1. orthorhombic NbMoN₂ [Pnnm, No. 58]: PBE density of states within about 0.4 eV of the Fermi level 0.435 states/eV per atom, energy relative to the P-3m1 order with 25% unlike pairs -17.80 meV/atom
2. trigonal Ta₂WNbSe₈ [P3m1, No. 156]: LDA (remark: doubtful) density of states within about 0.4 eV of the Fermi level 0.540 states/eV per atom
3. hexagonal Co₆HfSiGe₅ [P6mm, No. 183]: PBE density of states within about 0.4 eV of the Fermi level 0.649 states/eV per atom
4. orthorhombic CuSi₄ [Ccce, No. 68]: LDA density of states within about 0.4 eV of the Fermi level 0.321 states/eV per atom
5. trigonal CaMn₂P₂ [P3̄m1, No. 164], opposite spins on successive (112̄0) layers: r2SCAN density of states within about 0.4 eV of the Fermi level 0.260 states/eV per atom, largest spin moment on one atom 3.269 μB
6. trigonal Sn₄Ta₄C₅Ge₃ [P3m1, No. 156]: PBE density of states within about 0.4 eV of the Fermi level 0.545 states/eV per atom
7. HfTi4S3Se7 [P3m1], -2.4% biaxial strain in the (0001) plane: PBEsol density of states within about 0.4 eV of the Fermi level 0.273 states/eV per atom
8. trigonal Si₂CGe [P3m1, No. 156], under biaxial strain of +0.5% in the (0001) plane: PBEsol density of states within about 0.4 eV of the Fermi level 0.225 states/eV per atom, energy relative to the unstrained cell 0.311 meV/atom, mean in-plane stress, positive in tension 0.765 GPa
9. rhombohedral TiNb₃Ru₈Al₄ [R3̄m, No. 166], under biaxial strain of -1.2% in the (0001) plane: MS2 density of states within about 0.4 eV of the Fermi level 0.262 states/eV per atom, energy relative to the unstrained cell 6.021 meV/atom, mean in-plane stress, positive in tension -5.561 GPa
10. orthorhombic HfTa₃O₈ [Pmmm, No. 47], under uniaxial strain of -1.5% in the [010] direction: PBE density of states within about 0.4 eV of the Fermi level 0.403 states/eV per atom
11. monoclinic Pd₃Ni₅Si₈ [Cm, No. 8]: LDA density of states within about 0.4 eV of the Fermi level 0.271 states/eV per atom
12. monoclinic Pd₂Se₃S [P2₁, No. 4], under biaxial strain of -1.5% in the (001) plane: rev-vdW-DF2 (remark: doubtful) density of states within about 0.4 eV of the Fermi level 0.179 states/eV per atom, energy relative to the unstrained cell 3.193 meV/atom
13. orthorhombic BaCuFeAs₂ [F222, No. 22]: RPBE density of states within about 0.4 eV of the Fermi level 0.374 states/eV per atom, largest spin moment on one atom 2.875 μB
14. cubic PdS₂: LDA density of states within about 0.4 eV of the Fermi level 0.554 states/eV per atom
15. orthorhombic Si₆C₅Ge [Pmm2, No. 25]: PBE density of states within about 0.4 eV of the Fermi level 0.076 states/eV per atom
16. rhombohedral TiCoPd₃Si₁₀ [R3m, No. 160]: vdW-DF density of states within about 0.4 eV of the Fermi level 0.414 states/eV per atom
17. Ni6Al7In2 [R3]: r2SCAN density of states within about 0.4 eV of the Fermi level 0.279 states/eV per atom
18. Ta5MoC6 [C2/m]: PBE density of states within about 0.4 eV of the Fermi level 0.346 states/eV per atom
19. trigonal Li₁₃Sn₅ [P3̄m1, No. 164]: LDA density of states within about 0.4 eV of the Fermi level 0.182 states/eV per atom
20. SnMoS2Se2 [P3m1], +1.5% biaxial strain in the (0001) plane: SCAN density of states within about 0.4 eV of the Fermi level 0.172 states/eV per atom
21. orthorhombic BaCaSi₄ [C222₁, No. 20]: vdW-DF2 density of states within about 0.4 eV of the Fermi level 0.199 states/eV per atom
22. hexagonal Ta₅Si₃ [P6₃/mcm, No. 193]: PBE density of states within about 0.4 eV of the Fermi level 0.615 states/eV per atom
23. WTi2ReS8 [P-6m2], +1.6% biaxial strain in the (0001) plane, other dimensions held: PBE (remark: doubtful: the average over energy may be far from the value at the Fermi level itself, and can even change the other way) density of states within about 0.4 eV of the Fermi level 0.364 states/eV per atom
24. orthorhombic ZrMoSi₄ [Cmme, No. 67]: optB88-vdW density of states within about 0.4 eV of the Fermi level 0.311 states/eV per atom
25. monoclinic PtSTe [Cm, No. 8]: PBEsol density of states within about 0.4 eV of the Fermi level 0.299 states/eV per atom
26. trigonal Ti₃W₃Al₂C₄ [P3m1, No. 156]: r2SCAN+SOC density of states within about 0.4 eV of the Fermi level 0.374 states/eV per atom
27. tetragonal HfW₂GeO₈ [P4/mmm, No. 123]: r2SCAN density of states within about 0.4 eV of the Fermi level 0.453 states/eV per atom
28. monoclinic Ta₆C₅ [C2/m, No. 12], lattice parameters set to Mo₆C₅ values: WC density of states within about 0.4 eV of the Fermi level 0.291 states/eV per atom
29. orthorhombic PdPt₃GeSi [Pmma, No. 51]: PBEsol density of states within about 0.4 eV of the Fermi level 0.439 states/eV per atom
30. NbWCo4 [P-6m2], +2.4% shear strain between [0001] and [1-100]: PBEsol density of states within about 0.4 eV of the Fermi level 1.483 states/eV per atom, energy relative to the unstrained cell 2.048 meV/atom, shear stress 2.282 GPa
31. orthorhombic Fe₃CoNi₈ [Pmmm, No. 47]: PBEsol density of states within about 0.4 eV of the Fermi level 0.838 states/eV per atom, spin polarisation near the Fermi level -53.96 %, largest spin moment on one atom 2.802 μB
32. Ti3C2Al [P63/mmc]: LDA density of states within about 0.4 eV of the Fermi level 0.338 states/eV per atom